DFT results

Compound  Space group  Case  Functional  Remark  Result
MgAg2GeS4  #82  -  hybrid DFT (HSE06)  -  calculated band gap 2.43 eV
HgAg3PO4  #1  -  HSEsol  -  formation energy -1.10 eV/atom
ScYSe3  #62  -  DFT-PBEsol  -  density 5.29 g/cm³; energy above competing phases 15 meV/atom
Nd7ThB48  I4/mmm  -  DFT (r2SCAN)  -  width of the clear window above the lowest plasmon 0.00 eV; width of the hyperbolic range of photon energy 0.00 eV; chroma C* 27; lightness L* 45; redness a* 15; yellowness b* -22
Nb3W  Immm  (013) surface  DFT (r2SCAN)  -  work function 3.82 eV
Cs3In5F12  Im-3m  (310) surface  r²SCAN+rVV10  perhaps lowered by a distortion  surface energy 0.00 J/m2
Al2Ta6O11  P-3m1  temperature: 300  Boltzmann equation in r²SCAN  -  mean lattice thermal conductivity at 300 K by the Boltzmann equation in r2SCAN 24.74 W/(m K); lattice thermal conductivity in its worst direction at 300 K by the Boltzmann equation in r2SCAN 17.90 W/(m K); ratio of the best direction's lattice thermal conductivity to the worst's at 300 K by the Boltzmann equation in r2SCAN 1.57; mean width of the phonons, as a share of their frequency, at 300 K by the Boltzmann equation in r2SCAN 0.82 %; share of the lattice thermal conductivity that is tunnelling between modes at 300 K by the Boltzmann equation in r2SCAN 0.86 %
Ti5V2MnFe16Si8  I4/mmm  double counting: fixed, bands: r2scan, kelvin: 600  r²SCAN+DMFT at 600 K with a fixed double counting, paramagnetic, with an assumed rate for phonons  with mostly assumed scattering  resistivity at 600 K by DMFT 1128 μΩ cm; Seebeck coefficient at 600 K by DMFT -68 μV/K